DFT results

At the harmonic transition-state theory on r2SCAN+rVV10//rev-vdW-DF2 level, the surface reaction Rh(CH2CHCH2)(CO)2(ads) → Rh(CH2CHCH2)(CO)(ads) + CO(ads) on Rh(111) at an initial CO coverage of 7.9 nm⁻² (1.01 nm² surface supercell) (remark: the same calculation in rev-vdW-DF2 missed its lab check on clean surfaces' barriers; the slab's lower magnetic state isn't used; may be too fast, as any rise to the separated fragments isn't counted) shows a log10 of the forward rate constant in s⁻¹ (200 °C) of 9.3, a log10 of the forward rate constant in s⁻¹ (300 °C) of 9.9, a log10 of the forward rate constant in s⁻¹ (400 °C) of 10.4 and a log10 of the reaction probability per collision from the gas (300 °C, if the layer doesn't block it) of 0.0.

According to harmonic transition-state theory on optB88-vdW//rev-vdW-DF2, the reaction Mo((CH3)3CN)2Cl2* + H* → Mo((CH3)3CN)2Cl* + HCl* on Mo(110) precovered with 11.4 H per nm² (1.75 nm² surface supercell) (remark: the same calculation in rev-vdW-DF2 missed its lab check on clean surfaces' barriers; only an estimate, as no saddle converged; may be too fast, as any rise to the separated fragments isn't counted) has a log10 of the forward rate constant in s⁻¹ (200 °C, per site at unit coverages) of -14.4, a log10 of the forward rate constant in s⁻¹ (300 °C, per site at unit coverages) of -9.3 and a log10 of the forward rate constant in s⁻¹ (400 °C, per site at unit coverages) of -5.7.